First-principles data

- rubidium fluoride (No. 194): r²SCAN density 3.92 g/cm³, cohesive energy 3.66 eV/atom; vs expt.: RbF (Fm-3m): cohesive energy = 3.68 eV per atom; RbF (NaCl structure, Fm-3m): density = 3.844 g/cm³ (298 K, X-ray density, X-ray diffraction)